Simulation summary

## SrPtGa3 in C2/c, Si substituting for Ga (5-fold site), 1 in 18
HSE results
density of states within about 0.4 eV of the Fermi level: 0.264 states/eV per atom

## La8As5S3 in R-3m
r2SCAN-L results
density of states within about 0.4 eV of the Fermi level: 0.358 states/eV per atom

## TiTaSn4 in I4/mcm, No. 140, Sn_Ti^{×}, 24-site supercell
HSE results
density of states within about 0.4 eV of the Fermi level: 0.429 states/eV per atom

## Nb3Ni in Pm-3n, No. 223
GGA-PBEsol results
density of states within about 0.4 eV of the Fermi level: 1.129 states/eV per atom
shear modulus (Hill average): 84.69 GPa
Young's modulus (Hill average): 222.3 GPa
elastic constant C11: 373.5 GPa
elastic constant C12: 109.5 GPa
elastic constant C44: 62.46 GPa

## Ti3Cu4Al in Pmm2, No. 25, Fe_Cu (site 3 of 3), 1 of 16 replaced
r²SCAN results
density of states within about 0.4 eV of the Fermi level: 0.673 states/eV per atom
spin polarisation near the Fermi level: -4.56 %
net spin moment of the cell: 1.985 μB
largest spin moment on one atom: 2.326 μB

## RhAl5 in I4/mcm, No. 140, V_Al^{×} (9-fold site), 48-site supercell
optB88-vdW results
density of states within about 0.4 eV of the Fermi level: 0.335 states/eV per atom

## TaCuGe in Pnma, No. 62, V_Ta^{×}, 24-site supercell
HSE results
density of states within about 0.4 eV of the Fermi level: 0.252 states/eV per atom

## Hf2Te3 in R-3, No. 148, N_i^{×}, 30-site supercell
MS1 results
density of states within about 0.4 eV of the Fermi level: 0.425 states/eV per atom

## CaZn11 in I41/amd, No. 141
r2SCAN+D3(BJ) results
density of states within about 0.4 eV of the Fermi level: 0.182 states/eV per atom

## TaNbCu3Al3 in P4mm, neutral Al-on-Nb antisite, 32-atom cell
r2SCAN+SOC results
density of states within about 0.4 eV of the Fermi level: 0.446 states/eV per atom

## Cu2Al3 in P-3m1, No. 164
HSE12s results
density of states within about 0.4 eV of the Fermi level: 0.217 states/eV per atom

## Ti2Pt2S3Se5 in Pm, Cl substituting for S (site 3 of 3), 16.7% Cl
r2SCAN+D3(BJ) results
density of states within about 0.4 eV of the Fermi level: 0.361 states/eV per atom